Computed values

4H-SiC in P6_3mc, substitutional Au impurity at the Si site (Au_Si), 4H structure, defect on Si_h with net charge -1 and 2 unpaired electrons, carrier scattering not included, 1e20 defects per cm³, mean over crystal directions by PBEsol (partly with r²SCAN force constants) + T-matrix and Boltzmann transport (remark: the same calculation in r2SCAN missed its lab check on dopants that give free carriers; leaves out scattering by the defect's spin or reorientation; from a small supercell, whose images affect the defect strongly; rough, as its distortion may be an artifact of one k-point; the force constants are rough; sensitive to a small gap between the defect's levels) -> LTC at 300 K with the defect modelled solely by its mass difference ΔM 130 W/(m·K)